DFT results

## Rh(100) slab, initially bare, with F surface coverage of 7.0 atoms per square nanometre, reaction 1/2 F2(g) → F(surface), 1.15 nm² surface cell
rev-vdW-DF2//r2SCAN+rVV10 results
remark: r2SCAN+rVV10 missed its lab check
mean reaction energy between zero coverage and this coverage: -2.80 eV
mean differential reaction energy over the coverage step from 3.5 per nm² to this coverage: -2.77 eV

## H adsorbed on clean NbN(100), coverage 20.6 nm⁻², reaction 1/2 H2(g) → H(surface), 0.78 nm² surface cell
rev-vdW-DF2//r2SCAN+rVV10 results
remark: not checked against measurements; a rebuilt layer, which a real surface needn't reach
mean reaction energy between zero coverage and this coverage: -0.11 eV
mean differential reaction energy over the coverage step from 15.5 per nm² to this coverage: -0.16 eV

## GaN(0001), with three F for every four top Ga atoms, after adsorbing 7.6 HF per nm², reaction HF(g) → HF(surface, split or whole), 1.05 nm² cell
r2SCAN+rVV10 results
remark: not checked against measurements; a rebuilt layer, which a real surface needn't reach; the polar slab has an unscreened field
mean reaction energy between zero coverage and this coverage: -1.42 eV
mean differential reaction energy over the coverage step from 5.7 per nm² to this coverage: -1.11 eV

## restructured, hydroxylated tetragonal-phase SrTiO3(001) slab, SrO-terminated, with OH bridging pairs of Sr and lattice OH, 3.3 OH per square nanometre swapped for F, reaction OH(surface) + 1/2 F2(g) → F(surface) + 1/2 O2(g) + 1/2 H2(g), 1.21 nm² surface cell
RPBE//r2SCAN+rVV10 results
remark: not checked against measurements
mean reaction energy between zero coverage and this coverage: -1.14 eV

## surface formed by adsorbing HCl on bare InP(110) at an areal density of 6.1 nm⁻², reaction HCl(g) → HCl(surface, split or whole), 1.47 nm² surface cell
RPBE//r2SCAN+rVV10 results
remark: r2SCAN+rVV10 missed its lab check on metals; a rebuilt layer, which a real surface needn't reach
mean differential reaction energy over the coverage step from 4.1 per nm² to this coverage: -0.17 eV

## Si(100)-p(2×2) + 3.4 I/nm², adsorbed on the bare buckled-dimer surface, reaction 1/2 I2(g) → I(surface), 1.18 nm² surface cell
HSE06//r2SCAN+rVV10 results
remark: r2SCAN+rVV10 missed its lab check on metals
mean reaction energy between zero coverage and this coverage: -1.83 eV
mean differential reaction energy over the coverage step from 1.7 per nm² to this coverage: -1.81 eV

## Nb(110) slab, initially bare, with O surface coverage of 19.6 atoms per square nanometre, reaction 1/2 O2(g) → O(surface), 0.92 nm² surface cell
RPBE//r2SCAN+rVV10 results
remark: r2SCAN+rVV10 missed its lab check; a rebuilt layer, which a real surface needn't reach
mean reaction energy between zero coverage and this coverage: -3.98 eV
mean differential reaction energy over the coverage step from 13.0 per nm² to this coverage: -3.95 eV

## diamond(100)-(2×1), with one H on each dimer atom, after adsorbing 7.9 O per nm², reaction 1/2 O2(g) → O(surface), 1.01 nm² surface cell
RPBE//r2SCAN+rVV10 results
remark: r2SCAN+rVV10 missed its lab check on metals
mean reaction energy between zero coverage and this coverage: -1.41 eV
mean differential reaction energy over the coverage step from 2.0 per nm² to this coverage: -1.47 eV

## fluorinated monoclinic ZrO2(001), with 7.5 bridging F per nm², after replacing 0.9 O per nm² by 2 F each, reaction O(surface) + F2(g) → 2 F(surface) + 1/2 O2(g), 1.07 nm² cell
HSE06//r2SCAN+rVV10 results
remark: not checked against measurements; a rebuilt layer, which a real surface needn't reach
mean reaction energy between zero coverage and this coverage: -4.80 eV

## Ru(10-10) slab, initially bare, with N surface coverage of 6.5 atoms per square nanometre, reaction NH3(g) → N(surface) + 3/2 H2(g), 0.92 nm² surface cell
RPBE//r2SCAN+rVV10 results
remark: r2SCAN+rVV10 missed its lab check; r2SCAN+rVV10's magnetism here may be an artefact
mean reaction energy between zero coverage and this coverage: 0.58 eV

## restructured a-SiO2 with OH groups after adsorption of 5.5 HF molecules per nm², reaction HF(g) → HF(surface, split or whole), 1.45 nm² surface cell
RPBE//r2SCAN+rVV10 results
remark: not checked against measurements; a rebuilt layer, which a real surface needn't reach; one patch of a glass that a learned potential made
mean differential reaction energy over the coverage step from 4.1 per nm² to this coverage: -0.19 eV

## Cl adsorbed on clean AlN(10-10), coverage 8.6 nm⁻², reaction Cl(g) → Cl(surface), 0.93 nm² surface cell
rev-vdW-DF2//r2SCAN+rVV10 results
remark: not checked against measurements; a rebuilt layer, which a real surface needn't reach
mean reaction energy between zero coverage and this coverage: -3.22 eV

## initially bare α-Al2O3(1-102), after replacing 12.3 O per nm² by S, reaction O(surface) + 1/2 S2(g) → S(surface) + 1/2 O2(g), 1.22 nm² surface cell
RPBE//r2SCAN+rVV10 results
remark: not checked against measurements; a rebuilt layer, which a real surface needn't reach
mean reaction energy between zero coverage and this coverage: 2.17 eV

## Cu(100) slab, initially bare, with F surface coverage of 15.8 atoms per square nanometre, reaction 1/2 F2(g) → F(surface), 1.01 nm² surface cell
r2SCAN+rVV10 results
remark: this method missed its lab check; a rebuilt layer, which a real surface needn't reach
mean reaction energy between zero coverage and this coverage: -3.00 eV
mean differential reaction energy over the coverage step from 11.8 per nm² to this coverage: -2.63 eV

## (010) face of orthorhombic NiSi (Pnma, b shortest), initially bare, with nitrogen adsorbed at an areal density of 10.6 atoms nm⁻², reaction NH3(g) → N(surface) + 3/2 H2(g), 1.13 nm² surface cell
rev-vdW-DF2//r2SCAN+rVV10 results
remark: not checked against measurements; a rebuilt layer, which a real surface needn't reach; the starting surface has a lower form
mean reaction energy between zero coverage and this coverage: 0.06 eV

## bare hexagonal La2O3(0001) after exchange of 0.8 O/nm², each for 2 F, reaction O(surface) + 2 HF(g) → 2 F(surface) + H2O(g), 1.20 nm² surface cell
HSE06//r2SCAN+rVV10 results
remark: not checked against measurements
mean reaction energy between zero coverage and this coverage: -2.31 eV

## initially bare Ir(100), after adsorbing 10.2 I per nm², reaction HI(g) → I(surface) + 1/2 H2(g), 1.18 nm² cell
r2SCAN+rVV10 results
remark: this method missed its lab check; a rebuilt layer, which a real surface needn't reach
mean reaction energy between zero coverage and this coverage: -1.49 eV

## cubic-phase TaN (100) surface, bare before adsorption, with 10.4 × 10¹⁴ F atoms/cm² adsorbed, reaction 1/2 F2(g) → F(surface), 0.77 nm² surface cell
RPBE//r2SCAN+rVV10 results
remark: not checked against measurements; r2SCAN+rVV10's magnetism here may be an artefact; the starting surface has a lower form
mean reaction energy between zero coverage and this coverage: -4.10 eV
mean differential reaction energy over the coverage step from 7.8 per nm² to this coverage: -3.93 eV

## anatase TiO2(101), fluorinated (5.2 terminal + 5.2 bridging F nm⁻²), with 3.4 O nm⁻² each exchanged for 2 F, reaction O(surface) + F2(g) → 2 F(surface) + 1/2 O2(g), 1.16 nm² surface cell
rev-vdW-DF2//r2SCAN+rVV10 results
remark: not checked against measurements; a rebuilt layer, which a real surface needn't reach
mean reaction energy between zero coverage and this coverage: -3.69 eV

## Ge(100)-(2×1), with one H on each dimer atom, after replacing 4.7 H per nm² by Br, reaction H(surface) + 1/2 Br2(g) → Br(surface) + 1/2 H2(g), 1.28 nm² cell
HSE06//r2SCAN+rVV10 results
remark: r2SCAN+rVV10 missed its lab check on metals
mean reaction energy between zero coverage and this coverage: -1.16 eV

## initially bare Co(0001), after adsorbing 6.3 H per nm², reaction 1/2 H2(g) → H(surface), 0.63 nm² cell
r2SCAN+rVV10 results
remark: this method missed its lab check
mean reaction energy between zero coverage and this coverage: -0.63 eV
mean differential reaction energy over the coverage step from 4.8 per nm² to this coverage: -0.63 eV

## rearranged NH2/NH-terminated amorphous Si3N4 after adsorption of 5.2 HF/nm², reaction HF(g) → HF(surface, split or whole), 1.16 nm² surface cell
r2SCAN+rVV10 results
remark: not checked against measurements; a rebuilt layer, which a real surface needn't reach; its edge-sharing tetrahedra may be unusually reactive; one patch of a glass that a learned potential made; the starting surface has a lower form
mean differential reaction energy over the coverage step from 3.4 per nm² to this coverage: -1.31 eV

## rearranged form of bare C54-TiSi2(001), after adsorbing 0.6 I per nm², reaction I(g) → I(surface), 1.57 nm² surface cell
rev-vdW-DF2//r2SCAN+rVV10 results
remark: not checked against measurements
mean reaction energy between zero coverage and this coverage: -3.06 eV

## initially bare Ag(100), after adsorbing 9.0 O per nm², reaction 1/2 O2(g) → O(surface), 1.33 nm² cell
RPBE//r2SCAN+rVV10 results
remark: r2SCAN+rVV10 missed its lab check; a rebuilt layer, which a real surface needn't reach
mean reaction energy between zero coverage and this coverage: -0.18 eV
mean differential reaction energy over the coverage step from 6.0 per nm² to this coverage: -0.23 eV

## initially bare Au(100), after adsorbing 0.7 H per nm², reaction 1/2 H2(g) → H(surface), 1.34 nm² cell
rev-vdW-DF2//r2SCAN+rVV10 results
remark: r2SCAN+rVV10 missed its lab check
mean reaction energy between zero coverage and this coverage: 0.11 eV

## initially bare ZrN(100), after replacing 9.5 N per nm² by 2 O each, reaction N(surface) + O2(g) → 2 O(surface) + 1/2 N2(g), 0.84 nm² cell
RPBE//r2SCAN+rVV10 results
remark: not checked against measurements; a rebuilt layer, which a real surface needn't reach; the slab may be too thin
mean reaction energy between zero coverage and this coverage: -6.46 eV

## O adsorbed on clean GaAs(110), coverage 4.4 nm⁻², reaction O(g) → O(surface), 1.35 nm² surface cell
HSE06//r2SCAN+rVV10 results
remark: r2SCAN+rVV10 missed its lab check on metals; a rebuilt layer, which a real surface needn't reach
mean reaction energy between zero coverage and this coverage: -5.12 eV

## W(110) slab, initially bare, with I surface coverage of 10.6 atoms per square nanometre, reaction 1/2 I2(g) → I(surface), 0.85 nm² surface cell
RPBE//r2SCAN+rVV10 results
remark: r2SCAN+rVV10 missed its lab check; a rebuilt layer, which a real surface needn't reach
mean reaction energy between zero coverage and this coverage: -0.72 eV
mean differential reaction energy over the coverage step from 7.1 per nm² to this coverage: 0.75 eV

## initially bare 4H-SiC(11-20) after adsorption of 22.4 O per nm², reaction 1/2 O2(g) → O(surface), 1.07 nm² surface cell
rev-vdW-DF2//r2SCAN+rVV10 results
remark: r2SCAN+rVV10 missed its lab check on metals; a lower structure may exist; a rebuilt layer, which a real surface needn't reach
mean reaction energy between zero coverage and this coverage: -3.51 eV
mean differential reaction energy over the coverage step from 14.9 per nm² to this coverage: -2.83 eV

## initially bare Pd(100), after adsorbing 13.2 Cl per nm², reaction 1/2 Cl2(g) → Cl(surface), 1.21 nm² cell
rev-vdW-DF2//r2SCAN+rVV10 results
remark: r2SCAN+rVV10 missed its lab check; a rebuilt layer, which a real surface needn't reach; its electronic state is in doubt; r2SCAN+rVV10's magnetism here may be an artefact
mean reaction energy between zero coverage and this coverage: -1.25 eV
mean differential reaction energy over the coverage step from 9.9 per nm² to this coverage: -0.81 eV

## initially clean m-WO3(001) with an adsorbed HF density of 0.9 × 10¹⁴ cm⁻², reaction HF(g) → HF(surface, split or whole), 1.08 nm² surface cell
rev-vdW-DF2//r2SCAN+rVV10 results
remark: not checked against measurements
mean reaction energy between zero coverage and this coverage: -0.71 eV

## Si0.5Ge0.5(100) p(2×2) buckled-dimer surface with 8.2 Cl atoms nm⁻² adsorbed on the initially clean surface, reaction HCl(g) → Cl(surface) + 1/2 H2(g), 1.23 nm² surface cell
HSE06//r2SCAN+rVV10 results
remark: r2SCAN+rVV10 missed its lab check on metals; a rebuilt layer, which a real surface needn't reach; one random arrangement of the alloy
mean reaction energy between zero coverage and this coverage: -1.13 eV